First-principles data

At the SCAN+rVV10 level, B<sub>4</sub>AlSb<sub>3</sub>As<sub>2</sub> [Imm2, orthorhombic] (uniaxial strain ε = +2.25% along [001]) shows an electronic density of states near the Fermi level (within about 0.2 eV) of 0.067 states/eV per atom.
At the r²SCAN level, RbIO<sub>3</sub> [R3m, rhombohedral] (cell parameters taken from KIO<sub>3</sub>) shows a highest zone-center phonon frequency of the computed cell of 797.0 cm⁻¹.
At the rVV10 level, NbSn<sub>3</sub>S<sub>2</sub>Se<sub>6</sub> [P3m1, trigonal] (remark: doubtful: it relaxed to a cell whose proportions differ from the given one's by over 8%; without LO-TO splitting) shows a top zone-centre optical mode of 283 cm⁻¹.
At the HSE06 level, Cs<sub>4</sub>BeP<sub>2</sub> [R-3m, rhombohedral] (remark: without LO-TO splitting) shows a top zone-centre optical mode of 854 cm⁻¹.
According to PBEsol, BeCu<sub>2</sub>Br<sub>4</sub> [I-42m, tetragonal] has a bulk modulus B of 30 GPa.
At the r²SCAN level, ScInZnSe<sub>3</sub> [Cmcm, orthorhombic] (+2% (010) biaxial strain) (remark: without LO-TO splitting) shows a top zone-centre optical mode of 255 cm⁻¹.
At the EAM (force field) level, WPt<sub>2</sub> [Immm, orthorhombic] (at 4 GPa) (remark: without LO-TO splitting) shows a top zone-centre optical mode of 141 cm⁻¹.
At the r²SCAN level, Ti2Al [I4/mmm] shows a calculated electronic band gap of 0.00 eV.
At the r²SCAN level, CsTlIn<sub>2</sub>I<sub>4</sub> [P2/m, monoclinic] (uniaxial strain ε = -1% along [010]) (remark: without LO-TO splitting) shows a top zone-centre optical mode of 77 cm⁻¹.
At the AFQMC level, Sr<sub>2</sub>H<sub>2</sub>BrI [P4mm, tetragonal] shows a cohesion energy of 3.291 eV/atom.
At the HISS level, TiNb<sub>2</sub>Pt [Ama2, orthorhombic] shows a volume per atom of 16.5 A^3/atom.
At the optB88-vdW level, Ra<sub>2</sub>LaSbO<sub>6</sub> [R-3, rhombohedral] shows a volume per atom of 16.9 A^3/atom.
According to r²SCAN, Na<sub>2</sub>LaBiTeS<sub>3</sub> [Pm, monoclinic] (+1% uniaxial deformation along [001], cell otherwise fixed) has a lowest Γ-point phonon frequency excluding acoustic modes (imaginary reported as negative) of 49.42 cm⁻¹, an average high-frequency dielectric constant of 6.691 and a direction-averaged n(0) of 2.587.
According to r2SCAN+D3(BJ), HfZrTi<sub>2</sub>S<sub>8</sub> [P3m1, trigonal] (-3% uniaxial deformation along [11-20], cell otherwise fixed) has a mean nearest-neighbour (NN) spacing of 2.468 Å, a shortest S nearest-neighbour distance of 2.424 Å and a longest S bond length in the first coordination shell of 2.536 Å.
According to PBEsol, Mg<sub>3</sub>Ni<sub>2</sub>Pd<sub>4</sub>Sb<sub>3</sub> [Imm2, orthorhombic] has an isotropic aggregate V<sub>P</sub> of 4.364 km/s, a S-wave velocity of the polycrystalline material of 1.885 km/s and a Debye temperature from elastic constants of 251.5 K.
At the PBEsol level, SrCa<sub>2</sub>O<sub>3</sub> [Immm, orthorhombic] shows a calculated direct band gap of 2.832 eV.
According to HSE06, KIF<sub>2</sub> [P6<sub>3</sub>/mmc, hexagonal] (+3% (10-10) biaxial strain) has a calculated electronic band gap of 2.93 eV.
At the PBEsol+DMFT level, K2NiF4-type Ba2RuO4 [I4/mmm] shows a maximum dynamically screened moment of a d shell in the paramagnetic state of 0.970 μB, a max. d-shell μ<sub>inst</sub> of 1.767 μB and a ratio of the quasiparticle effective mass to the band mass of 2.073.
According to r2SCAN-L, Ta<sub>3</sub>Nb<sub>2</sub>W [Cmmm, orthorhombic] has a volume per atom of 17.8 A^3/atom.
According to HSE12s+SOC, Hf2TiTe6 [P-3m1] has a calculated electronic band gap of 0.00 eV.
According to PET-MAD-S 1.6 (machine-learned potential), RbLiCdF<sub>6</sub> [P312, trigonal] (remark: without LO-TO splitting) has a top zone-centre optical mode of 463 cm⁻¹.
At the TASK level, Ba<sub>2</sub>CaO<sub>3</sub> [C2/c, monoclinic] shows a calculated electronic band gap of 5.13 eV.
At the PBEsol level, K<sub>2</sub>Mg<sub>2</sub>AsP [P4mm, tetragonal] ((1,1) superlattice) (remark: doubtful) shows a directionally averaged hole effective mass (harmonic mean) of 0.670 m₀.
According to HSE06, B20 CoSi (uniaxial strain ε = +2.4% along [110]) has a calculated electronic band gap of 0.00 eV.
At the HSE06+D3 level, YOBr [R-3m, rhombohedral] (cell parameters taken from YOCl) shows a calculated direct band gap of 5.517 eV.
At the MS-PBEl level, CoRh<sub>2</sub>In [Fm-3m, cubic] shows a net spin moment of 0.59 Bohr magnetons per atom.
At the PBEsol level, ScInAl<sub>2</sub>N<sub>4</sub> [Cm, monoclinic] shows a bulk modulus B of 213 GPa.
At the PET-OMat-S (machine-learned potential) level, Ti<sub>3</sub>MoRu<sub>4</sub> [P4/mmm, tetragonal] (remark: without LO-TO splitting) shows a top zone-centre optical mode of 351 cm⁻¹.
According to PBEsol, SrMgCu2Si2 [P-3m1] (remark: without LO-TO splitting) has a top zone-centre optical mode of 310 cm⁻¹.
According to HSE06, MgGeS<sub>3</sub> [R-3, rhombohedral] has a mass density of 3.397 g/cm³, a mean nearest-neighbour (NN) spacing of 2.407 Å, a unit cell dimension a of 6.171 Å, a lattice constant c of 17.17 Å and an average distance from the S site to its 4 nearest neighbors of 2.495 Å.
At the HSE06 level, In<sub>4</sub>GaAsP<sub>4</sub> [R3m, rhombohedral] shows an average electron effective mass of 0.08 m₀.
At the HSE06 level, Zr<sub>2</sub>N [I4<sub>1</sub>/amd, tetragonal] (+3% (001) biaxial strain) shows an electronic density of states near the Fermi level (within about 0.2 eV) of 0.373 states/eV per atom, a strain energy of 32.64 meV per atom and a direction-averaged in-plane stress σ<sub>ip</sub> (positive for tension) of 9.917 GPa.